DFT results

1. galena (lead sulphide), interstitial fluorine (Fᵢ): r2SCAN+rVV10 fluorine Bader net charge at a total defect charge of -1 -0.81 e